Calculations on the (001) ordered Sc0.125Ga0.875N surface [No. 8] (Ga2N2 termination above Ga2N2 and ScGaN2 and, on the other side, Ga2N2 termination above ScGaN2) with r2SCAN yield an avg. surface energy γ_s of 1.76 J/m2, an energy of occupied surface states above the valence band maximum of 0.33 eV, an onset of empty surface states below the bulk CB edge of 0.20 eV and an azimuthally averaged mean surface stress (tensile > 0) of -1.5 N/m.
With r2SCAN, we obtain for the (001) Sr4Hf3SnO12 surface [No. 2] (Sr2O2 termination above 2 O and HfSn and, on the other side, 2 O termination above 2 Hf) an avg. surface energy γ_s of 1.31 J/m2, an energy of occupied surface states above the valence band maximum of 1.00 eV and an azimuthally averaged mean surface stress (tensile > 0) of 1.0 N/m.
With r2SCAN, we obtain for the (011) NdNiC2 surface [No. 38] (Nd termination above C and, on the other side, Ni termination above C) an avg. surface energy γ_s of 1.77 J/m2 and an azimuthally averaged mean surface stress (tensile > 0) of 1.1 N/m.
With r2SCAN, we obtain for the (0001) ZrRu6P4 surface [No. 187] (Ru3P3 termination above ZrRu3P and, on the other side, ZrRu3P termination above Ru3P3) an avg. surface energy γ_s of 2.57 J/m2 and an azimuthally averaged mean surface stress (tensile > 0) of 1.8 N/m.
Calculations on the (0001) Nb2Ru surface [No. 164] (Nb termination above Ru, Nb and Nb and, on the other side, Ru termination above Nb and Nb) with r2SCAN yield an avg. surface energy γ_s of 2.64 J/m2 and an azimuthally averaged mean surface stress (tensile > 0) of 1.2 N/m.
Calculations on the (10-10) La6TiGe2S14 surface [No. 143] (S termination above S and La) with r2SCAN yield an avg. surface energy γ_s of 0.66 J/m2 and an azimuthally averaged mean surface stress (tensile > 0) of 0.9 N/m.
With r2SCAN, we obtain for the (001) La2NiRhZn4 surface [No. 38] (La termination above 2 Zn and Ni and, on the other side, La termination above 2 Zn and Rh) an avg. surface energy γ_s of 1.07 J/m2 and an azimuthally averaged mean surface stress (tensile > 0) of 1.3 N/m.
Calculations on the (110) TiV3O9 surface [No. 15] (O termination above O, O and V and, on the other side, V termination above O) with r2SCAN yield an avg. surface energy γ_s of 0.61 J/m2 and an azimuthally averaged mean surface stress (tensile > 0) of 0.2 N/m.